Simulation summary

Task: estimate the SCAN result for SrMgPt2Sn (I-4m2).
Answer: volume 21.6 Å³/atom

Q: What does r2SCAN0 give for PbHg2ZnTe4 (P3m1)?
A: The volume is 35.6 Å³/atom.